Computed values

When KAgMgSnO4 (101) (P2_1/c, #14) is calculated with r²SCAN+rVV10, the E_vac − E_VBM is 4.4 eV.

When Ga2AlP3 (11-20) (P3m1, #156) is calculated with r²SCAN, the E_vac − E_VBM is 5.7 eV.

We ran r²SCAN+rVV10 on the (110) surface of Be4Ga3Ge2As3Te4 (P2221) and found that its E_vac − E_VBM is 5.2 eV.

We ran r²SCAN+rVV10 on KPtVS4 (001) (P4_2/mnm, #136) and found that its E_vac − E_VBM is 4.3 eV.

We ran r²SCAN on Pt2ThO6 (10-11) (P-31m, #162) and found that its E_vac − E_VBM is 5.4 eV.

We ran r²SCAN on the (100) surface of Sc2VO4(PO4) (I-4m2) and found that its E_vac − E_VBM is 7.8 eV.

When the (01-12) surface of Ba2PbZrO6 (R-3) is calculated with r²SCAN, the E_vac − E_VBM is 4.5 eV.

We ran r²SCAN+rVV10 on Cs4Bi2O5 (001) (P-1, #2) and found that its E_vac − E_VBM is 2.9 eV.

When the (001) surface of CaY2O4 (Pnma) is calculated with r²SCAN, the E_vac − E_VBM is 6.0 eV.

We ran r²SCAN+rVV10 on As2S9 (010) (C222_1, #20) and found that its E_vac − E_VBM is 6.0 eV.

We ran r²SCAN+rVV10 on the (010) surface of Be3Se2S (Imm2) and found that its E_vac − E_VBM is 6.3 eV.

When Ba2Mg2Sb2Te (01-15) (R-3m, #166) is calculated with r²SCAN+rVV10, the E_vac − E_VBM is 4.0 eV.

When Y6Mg3O2N2Se6F2 (1-22) (P-1, #2) is calculated with r²SCAN+rVV10, the E_vac − E_VBM is 5.1 eV.

When ordered GaTe0.75Se0.25 (0001) (P6_3/mmc, #194) is calculated with r²SCAN+rVV10, the E_vac − E_VBM is 5.2 eV.

When a (121) slab of Na3AlO2(O2) (Imma, #74) is calculated with r²SCAN, the E_vac − E_VBM is 3.6 eV.

We ran r²SCAN+rVV10 on Sr2CdS3 (01-12) (P-3m1, #164) and found that its E_vac − E_VBM is 4.9 eV.